Calculated properties

compound	case	method	remark	common logarithm of the rate coefficient in s⁻¹ for crossing the barrier from the adsorbed state at 25 °C	common logarithm of the rate coefficient in s⁻¹ for crossing the barrier from the adsorbed state at 250 °C	common logarithm of the rate coefficient in s⁻¹ for crossing the barrier from the adsorbed state at 600 °C
a-SiO2 slab with a trimethylsilyloxy surface density of 2.1/nm² and a surface OH density of 2.1/nm²	etch step (*O)3Si(OSi(CH3)3) + HF(g) + HF(g) → (*O)3SiF + HF(g) + Si(CH3)3(OH)(g) (HF replacing OSi(CH3)3, with a second HF as the proton's relay), four-coordinate Si site, Si-O = 1.59/1.61/1.65/1.65 Å in the initial state, 1.59 Å bond dissociates, 1.45 nm² periodic cell	transition-state theory on HSE06-D3(BJ)//r²SCAN+rVV10 with a CCSD(T) cluster correction	r2SCAN+rVV10 missed its lab check on barriers; one patch of a glass that a learned potential made; one site of one small amorphous model	-7.2	0.8	5.1